r²SCAN ΔSCF on r²SCAN+rVV10 geometries predicts that a surface Rh atom (bonded to H and 9 Rh; level with the adsorbate-free surface's top heavy atom; one of 2 alike) beside reacted AlHMe2 (split into C2H6Al (on Rh) and H (on Rh)) on bare Rh(111) surface (coverage = 1.01/nm2) (remark: its lab check passed, but had no case like this; other products may be lower) has a core-level Rh 3d5/2 binding energy (from the Fermi level, calibrated to one measured line) of 306.81 eV, a core-level Rh 3d5/2 binding-energy shift (relative to the substrate's own line) of -0.41 eV, an initial-state part of the Rh 3d5/2 shift (relative to the substrate's own line) of -0.46 eV and a final-state (screening) part of the Rh 3d5/2 shift (relative to the substrate's own line) of 0.05 eV.